DFT results

Compound & Symmetry & Theory & ε$_{2}$ at 0.5 eV excluding the intraband (Drude) term & ε$_{2}$ at 0.75 eV excluding the intraband (Drude) term & ε$_{2}$ at 1 eV excluding the intraband (Drude) term & ε$_{2}$ at 1.25 eV excluding the intraband (Drude) term & ε$_{2}$ at 1.5 eV excluding the intraband (Drude) term & ε$_{2}$ at 2 eV excluding the intraband (Drude) term \\
\hline
YSn2Te4 & Cmcm & r²SCAN+rVV10 & 15 & 8.6 & 5.0 & 5.1 & 7.2 & 22 \\